Calculated properties

[r2SCAN+D3(BJ)-ATM] Ag2 Se3 Sn1(010) surface (Cmc21), 11.0 Å slab: surface energy = 0.32 J/m²
[HSE03] Co1 Te1 Y3(110) surface (P21/m), 13.8 Å slab (remark: doubtful: it includes the strain energy of another functional's geometry): surface energy = 1.09 J/m²